Calculated properties

We ran SevenNet-l3i5 (machine-learned potential) on the (0001) surface of Co3Ga (space group P63/mmc) (6.1 Å film) and found that its surface energy is 1.76 J/m².
When a (1 0 0) slab of tetragonal As1 La1 Mn1 (space group P4/nmm, No. 129) (thickness t = 6.0 Å) is calculated with SevenNet-0 (machine-learned potential), the surface energy is 0.86 J/m².
We ran optB86b-vdW on a (1 1 0) slab of zincblende gallium nitride (space group F-43m, No. 216) (thickness t = 15.9 Å) (remark: doubtful: it includes the strain energy of another functional's geometry) and found that its surface energy is 2.10 J/m².
When a (10-10) slab of hexagonal palladium silicide (space group P-62m, No. 189) (thickness t = 22.6 Å) is calculated with GGA-PBE, the surface energy is 1.40 J/m².